Computed values

We ran r2SCAN on Hf3VCo4Si4 in Pm and found that its volume per atom is 13.6 A^3/atom.
We ran r2SCAN on LaIrAl3 in I4mm and found that its volume per atom is 20.2 A^3/atom.
We ran PET-OMat-S (machine-learned potential) on AlCo<sub>2</sub>U<sub>2</sub> in P4/mbm and found that its volume per atom is 17.0 A^3/atom.
When Cr<sub>2</sub>MnTeO<sub>8</sub> in Cmmm is calculated with PBEsol (remark: not the ground state), the volume per atom is 10.1 A^3/atom.